Computed values

Task: estimate the MS2 result for a silver-on-silicon substitution (Ag_Si) (site 4 of 4) in triclinic SiO2 (P1) (1 in 8).
Answer: total spin moment per cell 1 μB and largest atomic spin magnetic moment 0.384 μB

Q: What does DFT-PBEsol give for tetragonal ordered W0.5Mo0.5Si2(110) (P4/mmm) (4.5 Å film)?
A: The γ_surf is 2.43 J/m².

Task: estimate the DFT-PBE result for rhombohedral TiZrNi2O6 (R3).
Answer: a 5.218 angstrom and cell length c 13.86 angstrom

Q: What does DFT (LDA) give for rhombohedral BiSbSeTe2 (R3m)?
A: The c44 is 39.57 GPa and the Hill-averaged Poisson ratio is 0.248.

Task: estimate the DFT-PBE result for SnSiGe2 (P3m1).
Answer: a 4.177 angstrom and cell length c 20.49 angstrom

Q: What does PET-OMat-S (machine-learned potential) give for a hafnium-on-zirconium substitution (Hf_Zr) in orthorhombic SnTiZr2N4Cl4 (Fmm2) (1 in 6) (remark: doubtful: it includes the strain energy of another functional's geometry)?
A: The ΔE_sub is -0.21 eV.

Task: estimate the DFT-PBEsol result for trigonal Cd2SnSe2Te(11-20) (P-3m1) (4.2 Å film).
Answer: conduction band minimum below the vacuum level 4.04 eV

Task: estimate the PW91 result for beta-Si3N4(0001) (4.4 Å film) (remark: doubtful: it includes the strain energy of another functional's geometry).
Answer: γ_surf 2.86 J/m²
Experimentally, Si3N4 (phase not stated) has a mean surface energy of 1.8 J/m² (powder, clean, not oxidised).

Task: estimate the DFT (LDA) result for LaSc (Pmma).
Answer: computed Eg 0.00 eV

Task: estimate the DFT-PBEsol result for a neutral Cs interstitial in cubic CsHgCl3 (Pm-3m) (40-atom cell).
Answer: max. displacement of host atoms 1.573 angstrom

Q: What does DFT (LDA) give for hexagonal ordered NiSb0.5As0.5(11-20) (P-6m2) (5.6 Å film)?
A: The computed Eg is 0.00 eV.

Task: estimate the DFT-PBE result for monoclinic NbTa2Hf2CN4 (Cm).
Answer: D(E) averaged from about 0.4 eV below to about 0.4 eV above EF 0.336 states/eV per atom

Task: estimate the DFT-PBEsol result for a neutral germanium-site vacancy (V_Ge) (site 2 of 2) in tetragonal YGe2NbO8 (I-4) (24-atom cell, from the pure elements).
Answer: ΔEf 10.66 eV

Q: What does hybrid DFT (HSE06) give for trigonal AlTlPAs(11-20) (P3m1) (12.3 Å film)?
A: The computed Eg is 1.08 eV.

Q: What does r2SCAN+rVV10 give for orthorhombic ReMo3S8 (Pmm2)?
A: The D(E) averaged from about 0.4 eV below to about 0.4 eV above EF is 0.229 states/eV per atom.

Task: estimate the DFT-PBE result for a thin film exposing the (010) face of ordered Sn0.5Si0.5O2 (about 10 Å thick ({110} on the underlying tetragonal axes), with S for the outermost O).
Answer: mean NN distance 1.908 angstrom, distance between the outermost atomic planes 10.08 angstrom and shortest interatomic distance between a substituted site and the remainder of the film 2.194 angstrom

Task: estimate the HSEsol result for a (100) film of ZnO (about 11 Å thick, with Mg for the outermost Zn).
Answer: IP 6.38 eV

Task: estimate the PET-OMat-S (machine-learned potential) result for wurtzite ZnSe(10-10) (3.5 Å film).
Answer: γ_surf 0.22 J/m²
In the lab, ZnSe (F-43m) shows a surface energy of 0.6 J/m² ((110) face, fracture energy, fracture experiments).

Task: estimate the DFT-PBE result for rhombohedral Co2LaGe(11-20) (R-3m) (4.0 Å film).
Answer: D(E) averaged from about 0.2 eV below to about 0.2 eV above EF 0.974 states/eV per atom

Q: What does DFT-PBE give for a neutral iron-site vacancy (V_Fe) in chromite (Cr2FeO4) (28-atom cell)?
A: The average nearest-neighbor outward relaxation at the defect site is 0.099 angstrom and the max. displacement of host atoms is 0.100 angstrom.

Q: What does hybrid DFT (HSE06) give for an atomically thin sheet of paraguanajuatite (Bi2Se3) (1 layer)?
A: The IP is 6.37 eV.

Q: What does PBE+D3(BJ) give for an atomically thin sheet of rhombohedral AlInCdS4 (R3m) (2 layers)?
A: The cleavage energy Ecl is 0.30 J/m².

Q: What does DFT-PBEsol give for a neutral mercury-site vacancy (V_Hg) in tetragonal ordered Hg0.25Zn0.75S (P-4m2) (under +1.2% of biaxial strain in the (001) plane (on the ordered crystal's own axes), 32-atom cell, from the pure elements)?
A: The ΔEf is 2.62 eV.

Q: What does BLYP give for a neutral indium-site vacancy (V_In) (site 3 of 3) in monoclinic ordered In0.375Al0.625Sb (Pm) (32-atom cell, from the pure elements) (remark: doubtful: it includes the strain energy of another functional's geometry)?
A: The ΔEf is 0.99 eV.